zinc-blende Si0.5Ge0.5 (under biaxial strain of +1.6% in the (001) plane) was studied in PBEsol, where its energy relative to the unstrained cell equals 4.814 meV/atom and its mean in-plane stress, positive in tension equals 2.287 GPa.

wurtzite magnesium oxide (space group P6_3mc) (under biaxial strain of -1% in the (10-10) plane) was studied in r2SCAN+D3(BJ), where its energy relative to the unstrained cell equals 1.268 meV/atom and its mean in-plane stress, positive in tension equals -1.423 GPa.